| Crystal | Space group | Functional | Result |
|---|---|---|---|
| tetragonal YZrIn2 | P4/mmm, no. 123 | r²SCAN | unscreened Drude plasma frequency ħω_p 4.31 eV; smallest eigenvalue of the unscreened plasma frequency tensor 3.46 eV; lowest plasmon frequency 13.38 eV; αs (opaque sample) 48 %; fraction of daylight transmitted by a 10-nm-thick film 25 %; hyperbolic spectral bandwidth Δ(ħω) 0.00 eV |
| BaCo2(AsO4)2 | R-3 | GW (G0W0@r2SCAN) | computed energy gap 3.09 eV |
| Ag4Se2S | C2/m | r²SCAN | number of electrons in occupied 4d states per Ag atom 9.8; mean energy of the filled silver 4d states measured from the Fermi level -4.10 eV; number of electrons in occupied 4p states per Se atom 4.5; mean energy of the filled selenium 4p states measured from the Fermi level -3.69 eV; number of electrons in occupied 3p states per S atom 5.0; mean energy of the filled sulfur 3p states measured from the Fermi level -3.34 eV |
| orthorhombic NaEuSiO4 | Pnma, no. 62 | r²SCAN | electron band mass 18.00 mₑ |